Calculated properties

Crystal	Symmetry	measured	Theory	Result
MnPb₄Te₅	R3̄m	-	DFT (r2SCAN)	theoretical density 7.70 g/cm3; signed distance to the hull of all other phases (positive above) 40 meV atom⁻¹; cohesion energy 3.07 eV/atom
BaBiK	P6₃/mmc	-	DFT-PBE	theoretical density 5.12 g/cm3; cohesion energy 2.50 eV/atom; D(EF) 0.01 per eV per atom
VMoBr6	P42/m	-	r²SCAN+U+rVV10	theoretical density 4.29 g/cm3; signed distance to the hull of all other phases (positive above) 53 meV atom⁻¹
F₂OPb₂	P4₂/nmc	density 8.16 g/cm³ (single crystal, measured density)	DFT-PBE	theoretical density 7.52 g/cm3; signed distance to the hull of all other phases (positive above) -12 meV atom⁻¹; cohesion energy 4.14 eV/atom